DFT results

Compound	Space group	System	Functional	Remark	Result
β-Si₃N₄	-	C_N-C_Si complex, charge 0, Cs symmetry, atom: the defect's C nearest to C, with 1 C and 2 Si as neighbours	r2SCAN	-	Einstein wavenumber ν̃_E in the stiffest direction with the remaining atoms held fixed 862 1/cm; single-atom vibrational frequency along the axis of intermediate stiffness with all other atoms frozen 850 1/cm; lowest vibrational wavenumber from the single-atom partial Hessian (all other atoms frozen) 509 1/cm
wurtzite AlN	P63mc	O on N's site next to Zr on Al's site, charge 0, Cs symmetry, atom: the defect's O, with 3 Al and 1 Zr as neighbours	RPBE at r2SCAN's lattice	the ground state's spin is unsure	Einstein wavenumber ν̃_E in the stiffest direction with the remaining atoms held fixed 600 1/cm
alpha-Al₂O₃	-	C_O-C_O complex, charge -1, C1 symmetry, atom: one of the defect's two C, with 1 C and 3 Al as neighbours	r2SCAN	-	Einstein wavenumber ν̃_E in the stiffest direction with the remaining atoms held fixed 825 1/cm; single-atom vibrational frequency along the axis of intermediate stiffness with all other atoms frozen 694 1/cm; lowest vibrational wavenumber from the single-atom partial Hessian (all other atoms frozen) 550 1/cm
monoclinic HfO₂	-	point defect Cᵢ, charge +1, C1 symmetry, atom: the defect's C, with 2 O and 2 Hf as neighbours	r2SCAN	-	Einstein wavenumber ν̃_E in the stiffest direction with the remaining atoms held fixed 882 1/cm; single-atom vibrational frequency along the axis of intermediate stiffness with all other atoms frozen 730 1/cm; lowest vibrational wavenumber from the single-atom partial Hessian (all other atoms frozen) 438 1/cm
wurtzite GaN	-	As_N-Hᵢ complex, charge +1, Cs symmetry, atom: the defect's H, with 1 N and 1 Ga as neighbours	r2SCAN	-	Einstein wavenumber ν̃_E in the stiffest direction with the remaining atoms held fixed 3036 1/cm; single-atom vibrational frequency along the axis of intermediate stiffness with all other atoms frozen 1118 1/cm; lowest vibrational wavenumber from the single-atom partial Hessian (all other atoms frozen) 778 1/cm
diamond cubic Si	Fd-3m	Ge on Si's site next to interstitial N, charge -1, C1 symmetry, atom: the defect's N, with 2 Si as neighbours	r2SCAN	-	Einstein wavenumber ν̃_E in the stiffest direction with the remaining atoms held fixed 1099 1/cm; single-atom vibrational frequency along the axis of intermediate stiffness with all other atoms frozen 354 1/cm; lowest vibrational wavenumber from the single-atom partial Hessian (all other atoms frozen) 120 1/cm
4H-SiC	P63mc	Cl on C's site next to N on C's site, 4H polytype, charge 0, C1 symmetry, atom: the defect's N, with 3 Si as neighbours	PBEsol at r2SCAN's lattice	the structure may be metastable in r2SCAN	Einstein wavenumber ν̃_E in the stiffest direction with the remaining atoms held fixed 780 1/cm
2H-WS2	P63/mmc	vacancy of S next to interstitial H, 2H polytype, at the measured lattice, charge +1, C3v symmetry, atom: the defect's H, with 3 W as neighbours	r2SCAN	-	Einstein wavenumber ν̃_E in the stiffest direction with the remaining atoms held fixed 1105 1/cm; single-atom vibrational frequency along the axis of intermediate stiffness with all other atoms frozen 832 1/cm; lowest vibrational wavenumber from the single-atom partial Hessian (all other atoms frozen) 820 1/cm
alpha-quartz SiO₂	P3₂21	point defect Fᵢ, charge 0, C1 symmetry, atom: the defect's F, with 1 Si as neighbours	HSE06 at r2SCAN's lattice	-	Einstein wavenumber ν̃_E in the stiffest direction with the remaining atoms held fixed 695 1/cm
bixbyite In₂O₃	Ia3̄	C_O-N_O complex, charge +3, C1 symmetry, atom: the defect's N, with 1 C and 3 In as neighbours	r2SCAN	-	Einstein wavenumber ν̃_E in the stiffest direction with the remaining atoms held fixed 1050 1/cm; single-atom vibrational frequency along the axis of intermediate stiffness with all other atoms frozen 656 1/cm; lowest vibrational wavenumber from the single-atom partial Hessian (all other atoms frozen) 393 1/cm
HfZrO₄	Pc	C_O-Hᵢ complex, polar orthorhombic phase, Hf and Zr in alternate (001) planes, charge +1, at a 3-fold site of O, C1 symmetry, atom: the defect's C, with 1 H, 1 O, 1 Zr and 1 Hf as neighbours	r2SCAN	the structure may be metastable in r2SCAN	Einstein wavenumber ν̃_E in the stiffest direction with the remaining atoms held fixed 947 1/cm; single-atom vibrational frequency along the axis of intermediate stiffness with all other atoms frozen 776 1/cm; lowest vibrational wavenumber from the single-atom partial Hessian (all other atoms frozen) 563 1/cm
monoclinic ZrO₂	P2₁/c	La_Zr-Hᵢ complex, charge 0, C1 symmetry, atom: the defect's H, with 1 O and 2 Zr as neighbours	r2SCAN	the structure may be metastable in r2SCAN	Einstein wavenumber ν̃_E in the stiffest direction with the remaining atoms held fixed 3294 1/cm; single-atom vibrational frequency along the axis of intermediate stiffness with all other atoms frozen 1081 1/cm; lowest vibrational wavenumber from the single-atom partial Hessian (all other atoms frozen) 586 1/cm